Relaxed structures from a DFT study of CH2CHCHCH adsorbed on Hf/N-terminated HfN(100)

They can include metastable forms and reference structures, such as a clean host or a free molecule. Learned potentials proposed many of the starting structures, and made any amorphous part.

A slab (C4H5Hf40N40), relaxed in rev-vdW-DF2 with the first 40 atoms held:
89
Lattice="10.1277 0 0 0 10.1277 0 0 0 25" pbc="T T F"
N 0.01 0 6
Hf 5.074 0 6
N 3.048 1.013 6
Hf 8.112 1.013 6
Hf 1.023 2.026 6
N 6.087 2.026 6
Hf 4.061 3.038 6
N 9.125 3.038 6
N 2.035 4.051 6
Hf 7.099 4.051 6
Hf 0.01 5.064 6
N 5.074 5.064 6
Hf 3.048 6.077 6
N 8.112 6.077 6
N 1.023 7.089 6
Hf 6.087 7.089 6
N 4.061 8.102 6
Hf 9.125 8.102 6
Hf 2.035 9.115 6
N 7.099 9.115 6
Hf 0.01 0 8.265
N 5.074 0 8.265
Hf 3.048 1.013 8.265
N 8.112 1.013 8.265
N 1.023 2.026 8.265
Hf 6.087 2.026 8.265
N 4.061 3.038 8.265
Hf 9.125 3.038 8.265
Hf 2.035 4.051 8.265
N 7.099 4.051 8.265
N 0.01 5.064 8.265
Hf 5.074 5.064 8.265
N 3.048 6.077 8.265
Hf 8.112 6.077 8.265
Hf 1.023 7.089 8.265
N 6.087 7.089 8.265
Hf 4.061 8.102 8.265
N 9.125 8.102 8.265
N 2.035 9.115 8.265
Hf 7.099 9.115 8.265
Hf 5.052 0 10.494
Hf 8.092 1.013 10.531
Hf 1.042 2.015 10.53
Hf 4.064 3.002 10.512
Hf 7.097 4.033 10.527
Hf 0.002 5.068 10.536
Hf 3.047 6.095 10.516
Hf 6.079 7.111 10.512
Hf 9.131 8.104 10.535
Hf 2.069 9.13 10.531
N 0.012 0 10.586
N 3.046 1.012 10.601
N 6.078 2.02 10.621
N 9.129 3.03 10.573
N 2.043 4.051 10.566
N 5.073 5.061 10.569
N 8.093 6.079 10.557
N 1.034 7.105 10.557
N 4.062 8.097 10.565
N 7.101 9.113 10.594
N 5.069 10.053 12.602
Hf 0.026 0.002 12.729
N 4.023 3.124 12.71
Hf 9.106 3.051 12.721
Hf 2.016 4.057 12.701
Hf 5.08 5.062 12.7
Hf 8.127 6.088 12.704
Hf 1.014 7.08 12.707
N 8.129 1.016 12.829
N 1.04 2.023 12.839
N 3.053 6.078 12.825
N 6.098 7.067 12.792
N 2.049 9.133 12.834
Hf 7.084 9.134 12.801
Hf 6.047 1.973 12.896
N 7.085 4.038 12.855
N 0.009 5.061 12.873
Hf 4.088 8.092 12.903
N 9.129 8.112 12.866
Hf 3.164 1.034 12.997
C 4.577 1.412 14.755
H 4.615 2.44 15.173
C 4.501 8.465 15.167
C 5.65 0.601 15.264
C 5.687 9.319 15.312
H 3.593 8.991 15.521
H 4.617 7.502 15.69
H 6.508 1.091 15.76
H 6.589 8.87 15.754

A slab (C4H5Hf40N40), relaxed in rev-vdW-DF2 with the first 40 atoms held:
89
Lattice="10.1277 0 0 0 10.1277 0 0 0 25" pbc="T T F"
N 0.01 0 6
Hf 5.074 0 6
N 3.048 1.013 6
Hf 8.112 1.013 6
Hf 1.023 2.026 6
N 6.087 2.026 6
Hf 4.061 3.038 6
N 9.125 3.038 6
N 2.035 4.051 6
Hf 7.099 4.051 6
Hf 0.01 5.064 6
N 5.074 5.064 6
Hf 3.048 6.077 6
N 8.112 6.077 6
N 1.023 7.089 6
Hf 6.087 7.089 6
N 4.061 8.102 6
Hf 9.125 8.102 6
Hf 2.035 9.115 6
N 7.099 9.115 6
Hf 0.01 0 8.265
N 5.074 0 8.265
Hf 3.048 1.013 8.265
N 8.112 1.013 8.265
N 1.023 2.026 8.265
Hf 6.087 2.026 8.265
N 4.061 3.038 8.265
Hf 9.125 3.038 8.265
Hf 2.035 4.051 8.265
N 7.099 4.051 8.265
N 0.01 5.064 8.265
Hf 5.074 5.064 8.265
N 3.048 6.077 8.265
Hf 8.112 6.077 8.265
Hf 1.023 7.089 8.265
N 6.087 7.089 8.265
Hf 4.061 8.102 8.265
N 9.125 8.102 8.265
N 2.035 9.115 8.265
Hf 7.099 9.115 8.265
Hf 8.102 1.008 10.535
Hf 1.015 2.013 10.525
Hf 4.073 3.061 10.528
Hf 7.073 4.069 10.53
Hf 0.007 5.053 10.516
Hf 3.091 6.087 10.52
Hf 6.064 7.094 10.506
Hf 9.098 8.122 10.512
Hf 2.062 9.102 10.533
Hf 5.081 10.094 10.543
N 3.054 1.017 10.576
N 6.084 2.022 10.577
N 9.107 3.042 10.55
N 2.039 4.053 10.553
N 5.075 5.069 10.605
N 8.111 6.081 10.563
N 1.018 7.087 10.566
N 4.06 8.105 10.611
N 7.1 9.116 10.576
N 0.015 10.115 10.553
Hf 0.001 0.011 12.701
Hf 3.038 0.998 12.716
Hf 6.087 2.045 12.724
Hf 9.132 3.036 12.698
Hf 2.014 4.037 12.694
N 2.943 6.035 12.702
Hf 8.12 6.08 12.706
Hf 1.008 7.085 12.699
N 6.148 7.098 12.678
N 5.061 0.049 12.8
N 4.059 3.05 12.839
N 7.094 4.061 12.846
N 0.005 5.068 12.844
N 9.148 8.1 12.78
N 8.099 1.009 12.856
N 1.022 2.016 12.862
Hf 4.095 8.027 12.943
N 2.047 9.095 12.85
Hf 7.09 9.101 12.885
Hf 5.077 5.144 12.981
C 4.564 6.357 14.8
H 3.587 5.953 15.136
H 7.528 7.321 15.199
C 7.181 8.368 15.158
C 4.692 7.671 15.352
C 5.79 8.569 15.399
H 7.85 9.052 15.697
H 5.521 9.573 15.752
H 3.817 8.075 15.89

A slab (C4H5Hf40N40), relaxed in rev-vdW-DF2 with the first 40 atoms held:
89
Lattice="10.1277 0 0 0 10.1277 0 0 0 25" pbc="T T F"
N 0.01 0 6
Hf 5.074 0 6
N 3.048 1.013 6
Hf 8.112 1.013 6
Hf 1.023 2.026 6
N 6.087 2.026 6
Hf 4.061 3.038 6
N 9.125 3.038 6
N 2.035 4.051 6
Hf 7.099 4.051 6
Hf 0.01 5.064 6
N 5.074 5.064 6
Hf 3.048 6.077 6
N 8.112 6.077 6
N 1.023 7.089 6
Hf 6.087 7.089 6
N 4.061 8.102 6
Hf 9.125 8.102 6
Hf 2.035 9.115 6
N 7.099 9.115 6
Hf 0.01 0 8.265
N 5.074 0 8.265
Hf 3.048 1.013 8.265
N 8.112 1.013 8.265
N 1.023 2.026 8.265
Hf 6.087 2.026 8.265
N 4.061 3.038 8.265
Hf 9.125 3.038 8.265
Hf 2.035 4.051 8.265
N 7.099 4.051 8.265
N 0.01 5.064 8.265
Hf 5.074 5.064 8.265
N 3.048 6.077 8.265
Hf 8.112 6.077 8.265
Hf 1.023 7.089 8.265
N 6.087 7.089 8.265
Hf 4.061 8.102 8.265
N 9.125 8.102 8.265
N 2.035 9.115 8.265
Hf 7.099 9.115 8.265
Hf 8.113 0.997 10.522
Hf 1.019 2.021 10.521
N 9.111 3.041 10.546
Hf 4.064 3.066 10.521
Hf 7.095 4.089 10.508
Hf 10.126 5.075 10.531
Hf 3.084 6.096 10.545
Hf 6.09 7.083 10.491
Hf 9.1 8.086 10.541
Hf 2.048 9.101 10.537
Hf 5.066 10.095 10.514
N 3.052 1.019 10.562
N 6.087 2.027 10.563
N 2.036 4.061 10.57
N 5.076 5.064 10.607
N 8.116 6.074 10.603
N 1.023 7.089 10.582
N 4.059 8.101 10.609
N 7.095 9.116 10.589
N 0.012 10.112 10.561
N 6.108 7.08 12.615
Hf 10.124 0.01 12.709
N 5.038 0.101 12.722
Hf 3.029 1.02 12.703
Hf 6.087 2.03 12.694
Hf 9.145 3.02 12.688
Hf 2.033 4.042 12.712
N 7.131 3.972 12.698
Hf 1.028 7.093 12.73
N 8.095 1.002 12.846
N 4.08 3.063 12.838
N 3.013 6.063 12.8
Hf 7.045 9.104 12.807
N 1.025 2.024 12.868
N 0 5.07 12.851
Hf 5.118 5.107 12.885
Hf 8.052 6.061 12.947
Hf 4.178 8.116 12.935
N 9.118 8.094 12.857
N 2.056 9.106 12.855
C 6.758 5.57 14.808
C 5.654 8.524 14.861
H 6.759 8.379 15.022
H 6.992 4.566 15.209
C 4.928 7.317 15.216
C 5.525 6.011 15.322
H 5.291 9.442 15.344
H 3.997 7.445 15.781
H 4.952 5.324 15.966

A slab (C4H5Hf40N40), relaxed in rev-vdW-DF2 with the first 40 atoms held:
89
Lattice="10.1277 0 0 0 10.1277 0 0 0 25" pbc="T T F"
N 0.01 0 6
Hf 5.074 0 6
N 3.048 1.013 6
Hf 8.112 1.013 6
Hf 1.023 2.026 6
N 6.087 2.026 6
Hf 4.061 3.038 6
N 9.125 3.038 6
N 2.035 4.051 6
Hf 7.099 4.051 6
Hf 0.01 5.064 6
N 5.074 5.064 6
Hf 3.048 6.077 6
N 8.112 6.077 6
N 1.023 7.089 6
Hf 6.087 7.089 6
N 4.061 8.102 6
Hf 9.125 8.102 6
Hf 2.035 9.115 6
N 7.099 9.115 6
Hf 0.01 0 8.265
N 5.074 0 8.265
Hf 3.048 1.013 8.265
N 8.112 1.013 8.265
N 1.023 2.026 8.265
Hf 6.087 2.026 8.265
N 4.061 3.038 8.265
Hf 9.125 3.038 8.265
Hf 2.035 4.051 8.265
N 7.099 4.051 8.265
N 0.01 5.064 8.265
Hf 5.074 5.064 8.265
N 3.048 6.077 8.265
Hf 8.112 6.077 8.265
Hf 1.023 7.089 8.265
N 6.087 7.089 8.265
Hf 4.061 8.102 8.265
N 9.125 8.102 8.265
N 2.035 9.115 8.265
Hf 7.099 9.115 8.265
Hf 8.115 1.008 10.531
Hf 1.009 2.01 10.514
N 6.086 2.01 10.544
Hf 4.073 3.047 10.523
Hf 7.108 4.042 10.534
Hf 0.03 5.101 10.531
Hf 3.025 6.117 10.516
Hf 6.067 7.096 10.524
Hf 9.164 8.095 10.515
Hf 2.029 9.085 10.498
Hf 5.062 10.114 10.521
N 3.043 1.014 10.566
N 9.137 3.047 10.57
N 2.039 4.051 10.577
N 5.067 5.077 10.561
N 8.111 6.083 10.585
N 1.025 7.095 10.604
N 4.058 8.107 10.613
N 7.105 9.111 10.575
N 0.013 10.119 10.602
N 2.076 9.174 12.65
Hf 3.065 1.032 12.704
Hf 6.084 2.035 12.699
Hf 9.11 3.018 12.717
Hf 2.031 4.069 12.712
Hf 5.092 5.042 12.7
N 3.047 6.008 12.693
Hf 8.143 6.071 12.725
N 9.07 8.073 12.729
Hf 7.075 9.12 12.71
N 5.069 0 12.838
N 1.021 2.027 12.834
N 0.03 5.09 12.826
N 6.072 7.092 12.839
Hf 0.026 10.095 12.841
N 8.119 0.998 12.859
N 4.056 3.049 12.857
N 7.113 4.058 12.87
Hf 3.997 8.116 12.957
Hf 1.073 7.226 13.25
C 2.994 7.546 14.901
C 0.386 9.061 14.957
H 3.819 6.817 15.107
H 9.534 9.472 15.273
H 1.224 9.719 15.279
C 0.55 7.689 15.489
C 1.86 7.124 15.611
H 9.886 7.246 16.097
H 1.918 6.234 16.255

A slab (C4H5Hf40N40), relaxed in rev-vdW-DF2 with the first 40 atoms held:
89
Lattice="10.1277 0 0 0 10.1277 0 0 0 25" pbc="T T F"
N 0.01 0 6
Hf 5.074 0 6
N 3.048 1.013 6
Hf 8.112 1.013 6
Hf 1.023 2.026 6
N 6.087 2.026 6
Hf 4.061 3.038 6
N 9.125 3.038 6
N 2.035 4.051 6
Hf 7.099 4.051 6
Hf 0.01 5.064 6
N 5.074 5.064 6
Hf 3.048 6.077 6
N 8.112 6.077 6
N 1.023 7.089 6
Hf 6.087 7.089 6
N 4.061 8.102 6
Hf 9.125 8.102 6
Hf 2.035 9.115 6
N 7.099 9.115 6
Hf 0.01 0 8.265
N 5.074 0 8.265
Hf 3.048 1.013 8.265
N 8.112 1.013 8.265
N 1.023 2.026 8.265
Hf 6.087 2.026 8.265
N 4.061 3.038 8.265
Hf 9.125 3.038 8.265
Hf 2.035 4.051 8.265
N 7.099 4.051 8.265
N 0.01 5.064 8.265
Hf 5.074 5.064 8.265
N 3.048 6.077 8.265
Hf 8.112 6.077 8.265
Hf 1.023 7.089 8.265
N 6.087 7.089 8.265
Hf 4.061 8.102 8.265
N 9.125 8.102 8.265
N 2.035 9.115 8.265
Hf 7.099 9.115 8.265
Hf 5.072 0.018 10.516
Hf 8.105 1.034 10.512
Hf 1.03 2.027 10.535
Hf 4.095 3.053 10.532
Hf 7.078 4.051 10.493
Hf 10.118 5.063 10.531
Hf 3.068 6.066 10.53
Hf 6.09 7.053 10.511
Hf 9.123 8.084 10.527
Hf 2.028 9.119 10.537
N 10.118 0.002 10.557
N 3.06 1.029 10.557
N 6.088 2.02 10.565
N 9.127 3.036 10.594
N 2.038 4.051 10.586
N 5.072 5.063 10.602
N 8.104 6.071 10.621
N 1.028 7.081 10.573
N 4.068 8.102 10.566
N 7.099 9.112 10.569
N 7.095 3.976 12.601
Hf 0.025 0.011 12.704
Hf 3.041 1.003 12.707
Hf 2.053 4.053 12.729
Hf 1.004 7.103 12.721
N 6.049 7.175 12.71
Hf 4.041 8.108 12.701
Hf 7.106 9.113 12.7
N 5.079 0.001 12.825
N 8.124 0.989 12.792
N 4.076 3.056 12.835
Hf 9.11 3.058 12.802
N 0.028 5.066 12.828
N 3.066 6.074 12.839
N 1.027 2.035 12.866
Hf 6.114 2.015 12.903
Hf 8.074 6.024 12.895
N 9.111 8.089 12.855
N 2.036 9.111 12.873
Hf 5.191 5.085 12.999
C 6.605 5.462 14.755
C 6.54 2.387 15.166
H 6.639 6.489 15.175
C 7.725 3.244 15.307
C 7.684 4.653 15.259
H 5.631 2.907 15.527
H 6.662 1.422 15.683
H 8.63 2.798 15.746
H 8.542 5.145 15.752
